Computed values

[r2SCAN+rVV10] TiN (100), bare, reaction WF6 → WF6* (between the inhibitors) at a full inhibitor layer of aniline (bound by aniline → C6H6N* + ½ H2; 4.5 per nm²), less one molecule per cell,, 1.78 nm² supercell (remark: not checked against measurements; the adsorbed precursor is ionized, so this holds only at about one per cell; the top may be a constrained point on the way into the layer): activation barrier relative to the adsorbed state = 0.21 eV
[PBEsol ΔSCF on r2SCAN geometries] 4H-SiC (P63mc), B on C's site next to a vacancy of C, 4H polytype, charge +1, on the C site with 4 Si at 1.89 Å, atom: C with 4 Si at 1.84 to 1.93 Å, 3.1 Å from the defect (remark: such values missed their lab check): carbon 1s core-electron binding energy minus its value at the same site in the defect-free lattice = 0.61 eV, C 1s core-level shift with respect to the site-averaged pristine bulk value = 0.59 eV
[detailed balance with unit sticking on optB88-vdW//rev-vdW-DF2] adsorbed PH3 on Ru(0001) (remark: the same calculation in rev-vdW-DF2 missed its lab check on binding energies; some starts fell apart, so it may be short-lived): desorption rate constant at 200 °C, log10(k/s⁻¹) = -0.8, desorption rate constant at 300 °C, log10(k/s⁻¹) = 1.9, desorption rate constant at 400 °C, log10(k/s⁻¹) = 3.8
[LAK on r2SCAN geometries] In-Ga-Zn oxide (amorphous, 2:1:1 metal atomic ratio), In atom (bonded to 4 O; 3.52 Å from the defect) at an O vacancy (charge 0; the missing O was bonded to 3 In and 1 Zn; nearest metals Zn at 1.7 Å, In at 2.1 Å, In at 2.1 Å, In at 2.6 Å and In at 3.5 Å) (remark: such values missed their lab check, which had only other elements; a learned potential made the glass): ¹¹⁵In quadrupolar coupling constant C_Q = 263 MHz
[PBE0-D3(BJ)] gaseous WF5(OH): interatomic distance between the central tungsten atom and the fluorine atom of the ligand = 1.842 Å, interatomic distance between the central tungsten atom and the oxygen atom of the ligand = 1.835 Å, intrinsic atomic orbital partial charge on the central tungsten = 2.41 e, net atomic charge of the central tungsten atom by Bader partitioning = 3.52 e
[r2SCAN+rVV10] unsupported ultrathin film of alpha-phase Al2O3 (corundum, R-3c) consisting of 6 cation layers parallel to (11-20), hkl in the 4.8 × 4.8 × 13.0 Å cell setting, 2 HCl/36 Å² adsorbed on each face (remark: not checked against measurements): effective coordination number in cation layer 1 from the surface, averaged over both faces = 5.3, effective coordination number in cation layer 2 from the surface, averaged over both faces = 5.8, effective coordination number in cation layer 3 from the surface, averaged over both faces = 5.8
[r²SCAN] V_O plus 2 N replacing 2 neighboring O, near the a-Al2O3/a-InGa3Zn2O8 heterointerface, 0.7 Å deep in a-Al2O3, measured from interface 1 (remark: one site in one model; shallow levels aren't counted; includes a wider rearrangement of the stack): stable charge state at the VBM of amorphous InGa3Zn2O8 = 4 e, equilibrium defect charge in the n-type limit, EF = EC of amorphous InGa3Zn2O8 = 0.00 e
[PBE0-D3(BJ)//ωB97X-D3(BJ)] InH2 → InH + H (gas phase) (remark: not checked against measurements): bond dissociation energy (BDE) at 0 K = 1.42 eV
[r2SCAN-D4//ωB97X-D3(BJ)] dissociative (e,2e) reaction of gas-phase B(CF3)Cl2 leading to neutral B(CF3)Cl and the Cl⁺ ion (remark: not checked against measurements): thermodynamic threshold energy at 0 K = 18.15 eV
[DD-RSH-CAM] Al2MgO4 spinel (Fd-3m, no. 227), Cl_i defect (remark: a lower state may be missing; not converged with the cell's size; the guest may have taken a host atom's site; this method missed its lab check on levels): emission FWHM at 300 K for hole capture in charge state -1 = 0.95 eV
[HSE06] trigonal YOF, C_i defect (remark: a further charge may be stable; a lower state may be missing; this method missed its lab check): q_max (stable charge states) = 4 e, lowest thermodynamically stable charge state = 0.00 e
[HSE06 on r2SCAN geometries] H-terminated Si(111) (initially one H per surface Si) with 0.9 H atoms per nm² replaced by Cl, recoil ejection of Cl from the surface, T = 0 K, cell area A = 1.15 nm², outward recoil ⊥ surface, outermost Cl bound to 1 surface Si (remark: the same calculation in r2SCAN missed its lab check on differences between elements' cohesive energies): rigid dissociation energy for loss of neutral Cl (no atoms relaxed) = 4.17 eV
[transition-state theory on ωB97M-V//r2SCAN+rVV10] hydroxylated monoclinic ZrO2(-111), with 4.5 bridging OH per nm², reaction Ru(tmm)(CO)3 → RuC7H6O3* (in which its C bonds to the surface's O; Ru(tmm)(CO)3 = tricarbonyl(trimethylenemethane)ruthenium), 1.33 nm² cell, gas at 10 Pa (remark: r2SCAN+rVV10 missed its lab check on sticking probabilities; with estimated vibrations): log10[k(250 °C)/s⁻¹] for the adsorbed precursor state reacting = 3.3
[DD-PBE0 on HSE06 geometries] monoclinic ZnGaInO4 (P2/m, no. 10), (Li_Zn + Va_O) complex, Ga and Zn ordered in rows, charge 0, spin 1/2, on the O site with 3 In and 1 Zn at a mean 2.12 Å, about Cs symmetry, nucleus: O with 1 Zn at 2.03 Å and 3 In at 2.13 to 2.19 Å, 3.94 Å from the atom with the most spin (remark: this charge is never the stable one): ¹⁷O hyperfine coupling (Axx + Ayy + Azz)/3 = -80.6 MHz, anisotropic ¹⁷O hyperfine coupling constant b (A∥ = a + 2b) = -11.3 MHz, electric quadrupole interaction constant eQV_zz/h of O-17 = 1.36 MHz, atomic spin population (Voronoi partitioning) = 0.075 electrons
[PBE0-D3(BJ)//ωB97X-D3(BJ)] gaseous HfEt⁺, singlet, rearranged, cation of: ethylhafnium: electronic energy difference (triplet minus singlet) = 0.12 eV
[rev-vdW-DF2] hydroxylated α-cristobalite SiO2(101) (single silanols, 4.9 OH/nm²), band of the C-C stretch of CH bonded to two C and Ru (mixed with the skeletal bend at Ru bonded to five C and two O; the lower in wavenumber of 2 such; one mode per cell) at the reacting site after the step O-H* + RuCp2 → O-Ru(C5H5)* + CpH, cell area 1.6 nm² (remark: the product may have lower forms): average interatomic distance in the bonds that stretch = 1.441 Å
[RPBE//rev-vdW-DF2] the reaction N(CH3)2* → CH3NCH2* + H* on Ir(111): activation energy (Ea) relative to the adsorbed reactant state = 0.46 eV
[PBEsol ΔSCF on r2SCAN+rVV10 geometries] bare monoclinic HfO2(-111), C atom (bonded to 2 H, O and C) of intact adsorbed EtOH, coverage 0.76 per nm² (remark: its lab check passed, but had no case like this): C 1s binding energy (referenced to the vacuum level of the adsorbate-free surface, calibrated to one measured line) = 291.84 eV
[PBEsol + Boltzmann transport with a constant mean free path] AlB2-type ScB2 (P6/mmm, no. 191), r2SCAN-relaxed structure (remark: not checked against measurements): three-axis-averaged transverse orbital Δρ/ρ(0) at Bℓ = 100 T nm (ℓ the mean free path) = 0.32 %, three-axis-averaged transverse orbital Δρ/ρ(0) at Bℓ = 1000 T nm (ℓ the mean free path) = 17 %, orbital contribution to the longitudinal magnetoresistance at Bλ = 100 T nm, averaged over x, y and z = 0.15 %, orbital contribution to the longitudinal magnetoresistance at Bλ = 1000 T nm, averaged over x, y and z = 8.2 %
[r2SCAN-D4//PBE0-D3(BJ)] gas-phase reaction Zr(OiPr)4 → ZrH(OiPr)3 + Me2CO (remark: not checked against measurements): ΔrH(298 K) = 214.9 kJ mol⁻¹
[B2GP-PLYP-D3(BJ)//ωB97X-D3(BJ)] gas-phase dissociative ionization e⁻ + MoO(NMe2)2 → MoO(NMe2)⁺ + NMe2 + 2 e⁻ (remark: not checked against measurements): thermodynamic threshold energy at 0 K = 10.57 eV
[optB88-vdW//rev-vdW-DF2] Al(N(CH3)2)F2/RhAl(110) (Al/Rh-terminated) (remark: the same calculation in rev-vdW-DF2 missed its lab check on binding energies): adsorption free energy in the harmonic approximation at 200 °C and 10 Pa = -1.09 eV, adsorption free energy in the harmonic approximation at 300 °C and 10 Pa = -0.80 eV, adsorption free energy in the harmonic approximation at 400 °C and 10 Pa = -0.51 eV
[B2GP-PLYP-D3(BJ)//ωB97X-D3(BJ)] Si(NH3)⁺ formation from gas-phase SiF(NH3) (e⁻ + SiF(NH3) → Si(NH3)⁺ + F + 2e⁻) (remark: not checked against measurements): thermodynamic threshold energy at 0 K = 12.22 eV
[r2SCAN+rVV10//rev-vdW-DF2] SiI2OCH(CH2N(CH3)2)(CH3)* → SiIOCH(CH2N(CH3)2)(CH3)* + I* on the Ni/Si-terminated NiSi(111) surface (remark: the same calculation in rev-vdW-DF2 missed its lab check): activation energy (Ea) relative to the adsorbed reactant state = 0.11 eV